[HSE06@PBE] Mg6As3P (space group R-3m): calculated band gap = 1.4 eV
[r2SCAN meta-GGA] magnesium zinc oxide (Mg₄ZnO₅) (space group C2/m): hole mass (harmonic mean over directions) = 1.249 m_e
[DFT (PBE)] Si₂CGe(100) (space group Pmn2₁), 6.7 Å thick: ionization potential = 5.0 eV
[HSE06 hybrid DFT] FeSbO4, (110) film, about 7 Å thick (on the ordered crystal's own axes), with Se for the outermost O (remark: doubtful): largest spin moment on one atom = 4.237 μB
[r2SCAN meta-GGA] Au4NI (space group I-4m2): density of states within about 0.2 eV of the Fermi level = 0.136 states/eV per atom
[HSE06@PBE] wolframite TaInO₄(001) (space group P2/c), 10.4 Å thick: electron affinity = 3.5 eV
[DFT (PBEsol)] L10 FeNi(110) (space group P4/mmm), 5.2 Å thick: net magnetic moment = 1.8 μB per atom
[GFN1-xTB (tight binding)] anti-CdI2-type Ti₂O: density of states within about 0.4 eV of the Fermi level = 2.356 states/eV per atom
[DFT (PBE)] Al4P3As (space group Amm2), neutral Al-on-As antisite, under -1% of biaxial strain in the (001) plane, 32-atom cell: calculated gap between filled and empty levels = 0.000 eV
[vdW-DF-cx] BP, slab cut parallel to the (110) plane, ≈10 Å thick, P → N substitution at the outermost P sites: ionization potential = 5.0 eV
[DFT (PBE)] alpha-HGaO2 (space group Pnma), (010) surface, 6.0 Å film: electron affinity = 4.3 eV
[DFT-LDA] Ge₃Si₃N₈ (space group P6̄), Sb_Ge defect, 1/6 substitution (remark: doubtful: it includes the strain energy of another functional's geometry): substitution energy = 4.1 eV
[DFT-LDA] sodium indium fluoride (NaInF₄) (space group R3̄m), (112̄0) surface plane, 3.9 Å thick: ionization potential = 8.8 eV
[rev-vdW-DF2] SiC(112̄0) (space group R3̄m), 13.9 Å thick (remark: doubtful: it includes the strain energy of another functional's geometry): surface energy = 2.7 J/m² [observed: SiC (hexagonal, P63mc): mean surface energy = 3 J/m²]
[DFT (PBEsol)] intermetallic Cd₇Ag (space group Fm3̄m): volume = 20 Å³ per atom
[revTPSS] PbGeCl4 (space group Pmn21): mean electron effective mass = 0.74 electron masses